Simulation summary

## silver tantalum niobium oxide (Ag2TaNbO6) (R3)
SevenNet-l3i5 (machine-learned potential) results
lowest optical phonon frequency at Γ (imaginary shown as negative): 51.00 cm⁻¹

## iridium molybdenum sulfide (IrMoS4), nanosheet
GGA-PBE results
net magnetization: 0.16 Bohr magnetons per atom

## Cu-In-Al compound CuInAl (F-43m), on the lattice of AuInAl
GGA-PBE results
mean NN distance: 2.757 Å
mean bond length between the Cu site and its 8 nearest neighbours: 2.757 Å

## magnesium cadmium oxide (MgCd4O5) (Cm), at 2.5 GPa
GGA-PBEsol results
largest Mg–ligand distance in the first coordination shell: 1.990 Å
ΔV/V0: -2.207 %

## Zn2SeTe (R3m)
PBE+D3(BJ) results
atomic volume: 25.4 Å³ per atom

## hafnium zirconium tin selenide (HfZrSn2Se8), nanosheet, +2.4% uniaxial strain in its plane, at right angles to a shortest lattice vector
MACE-MPA-0 (machine-learned potential) results
strain energy Es: 3.530 meV per atom
uniaxial stress as force per unit width (positive for tension): 1.076 N/m

## Rb2InScSe4 (I-42m)
PET-OMat-S (machine-learned potential) results
elastic modulus C44: 6.52 GPa

## Nb2TaCN2 (P3m1)
r²SCAN results
DOS near EF (about ±0.2 eV): 0.383 states/eV per atom

## Al2B2N3Sb (P3m1)
PBE+D3 results
DOS near EF (about ±0.4 eV): 0.110 states/eV per atom

## indium gallium nitride (InGaN2) (P-4m2), -2% biaxial strain in the (001) plane
r²SCAN results
atomic volume: 13.2 Å³ per atom

## SnC3 (P-4m2), -0.8% uniaxial strain along [001]
PBE0@PBE results
calculated E_gap: 1.85 eV

## lanthanum cobalt oxide (La2CoO4) (I4/mmm), +2.4% biaxial strain in the (001) plane
SevenNet-l3i5 (machine-learned potential) results
strain energy Es: 8.485 meV per atom
mean in-plane stress σ∥ (positive = tensile): 4.139 GPa